DFT results

Calculations on a nearest-neighbor Ca_Al–Cl_O pair in alpha-aluminum(III) oxide (charge 0, atom: Cl with 3 Al at 2.13 to 2.24 Å, 1 Ca at 2.49 Å and 5 O at 2.70 to 2.73 Å, part of the defect) with HSE06 ΔSCF on r²SCAN geometries (remark: such values missed their lab check, which had only other elements) yield a core-level Cl 2p binding-energy shift (relative to Cl on O's site at charge +1) of -0.82 eV. With r²SCAN ΔSCF, we obtain for a nearest-neighbor Cl_S–H_i pair in sphalerite (zinc monosulfide) (charge 0, atom: Cl with 4 Zn at 2.36 to 2.79 Å, part of the defect) (remark: such values missed their lab check, which had only other elements) a core-level Cl 2p binding-energy shift (relative to Cl on S's site at charge +1) of -1.09 eV, an initial-state part of the Cl 2p shift (relative to Cl on S's site at charge +1) of -1.18 eV and a final-state (screening) part of the Cl 2p shift (relative to Cl on S's site at charge +1) of 0.09 eV.